[r2SCAN+D3(BJ)-ATM] Zr4CuC2N (R-3m), neutral point defect V_Zr (3-fold site), supercell of 32 atoms: density of states within about 0.4 eV of the Fermi energy = 0.452 states/eV per atom